formula & symmetry & theory & result \\
\hline
intermetallic Sc$_{2}$IrPtIn$_{4}$ & Amm2 & r2SCAN meta-GGA & distance between the nearest scandium and iridium atoms 2.70 Å; distance between the nearest iridium and indium atoms 2.76 Å; distance between the nearest scandium and platinum atoms 2.77 Å; distance between the nearest platinum and indium atoms 2.78 Å \\
HgIn$_{2}$NpI$_{6}$ (mercury indium neptunium iodide) & R3 & r²SCAN+U & distance between the nearest neptunium and iodine atoms 3.00 Å; distance between the nearest indium and iodine atoms 3.44 Å; distance between the nearest mercury and indium atoms 3.50 Å \\